{"compound": "MnCl2(10-14) slab", "system": "reaction Mn(CH3COO)* + Cl* + CH3COOH(g) → Mn(CH3COO)2* + HCl(g) at a top Mn atom (originally bonded to 5 Cl), 1.58 nm² cell", "method": "RPBE//r2SCAN+rVV10", "remark": "not checked against measurements", "ligand uptake energy (negative = exothermic) [eV]": 0.75}
{"compound": "five-coordinate site of GaF3(01-12)", "system": "reaction Ga* + THF(g) → Ga(THF)* at a top Ga atom (originally bonded to 5 F), 2.01 nm² cell", "method": "HSE06-D3(BJ)//r2SCAN+rVV10", "remark": "not checked against measurements", "ligand uptake energy (negative = exothermic) [eV]": -1.73}
{"compound": "F-terminated m-HfO2(-111) (18.3 F nm⁻²)", "system": "reaction Hf(SCH3)3* + F* + CH3SH(g) → Hf(SCH3)4* + HF(g) at a top Hf atom (originally bonded to 6 F; already out on the surface, 6.3 Å from its lattice site), in a rebuilt form of the surface, 1.31 nm² cell", "method": "RPBE//r2SCAN+rVV10", "remark": "not checked against measurements; includes a rearrangement of the surface; the surface has many rebuilt forms, and lower ones may exist; the surface is metastable, as it has a lower form", "ligand uptake energy (negative = exothermic) [eV]": 1.09}
{"compound": "defective α-AlF3(01-12) surface with one AlF3 added as an ad-unit", "system": "reaction Al(OiPr)* + F* + iPrOH(g) → Al(OiPr)2* + HF(g) at the added Al atom (originally bonded to 5 F), 1.92 nm² cell", "method": "r2SCAN+rVV10", "remark": "not checked against measurements", "ligand uptake energy (negative = exothermic) [eV]": -0.09}
{"compound": "fluorinated (110) surface of rutile SnO2 bearing 9.3 F atoms per nm²", "system": "reaction Sn(SCH3)* + F* + CH3SH(g) → Sn(SCH3)2* + HF(g) at a top Sn atom (originally bonded to 5 O and 1 F), 1.29 nm² cell", "method": "RPBE//r2SCAN+rVV10", "remark": "not checked against measurements; a state may be metastable; a structure isn't fully relaxed; its electronic state is in doubt; sensitive to the slab's thickness", "ligand uptake energy (negative = exothermic) [eV]": 1.20}
{"compound": "HfF4(-111) slab", "system": "reaction Hf* + F* + Hhfac(g) → Hf(hfac)* + HF(g) at a top Hf atom (originally bonded to 6 F), 1.78 nm² cell", "method": "HSE06-D3(BJ)//r2SCAN+rVV10", "remark": "not checked against measurements", "ligand uptake energy (negative = exothermic) [eV]": -0.47}
{"compound": "HfF4(-111) slab", "system": "reaction Hf(C2H5)2* + F* + C2H6(g) → Hf(C2H5)3* + HF(g) at a top Hf atom (originally bonded to 6 F), 1.78 nm² cell", "method": "r2SCAN+rVV10", "remark": "not checked against measurements", "ligand uptake energy (negative = exothermic) [eV]": 3.20}
{"compound": "BaF2(111)", "system": "reaction BaI* + F* + SiI4(g) → BaI2* + SiFI3(g) at a top Ba atom (originally bonded to 7 F), 1.48 nm² cell", "method": "ωB97M-V//r2SCAN+rVV10", "remark": "not checked against measurements; a state may be metastable", "ligand uptake energy (negative = exothermic) [eV]": -0.81}